Calculated properties

Crystal  Space group  Case  Method  Result
orthorhombic WRe  Cmmm  -  GGA-PBE  atomic volume 15.6 Å3/atom
indium monosulfide  -  freestanding sheet  GGA-PBEsol  hole effective mass (harmonic mean over directions) 5.035 m_0